Calculated properties

Compound  Symmetry  Functional  Remark  Lowest zone-centre optic mode frequency (negative when imaginary) [cm⁻¹]
AgPt2ScO4  Immm, no. 71  MACE-MPA-0 (machine-learned potential)  doubtful: it relaxed to a cell whose proportions differ from the given one's by over 8%  -117.3
SnSi3  Fmm2, no. 42  GFN1-xTB (tight binding)  -  73.64